Simulation summary

- gaseous WOCl4(py)⁻, doublet, anion of: tetrachlorooxo(pyridine)tungsten: ωB97X-D3(BJ) Hirshfeld ρs per Cl atom 0.05, Hirshfeld spin population on the pyridine ligand 0.01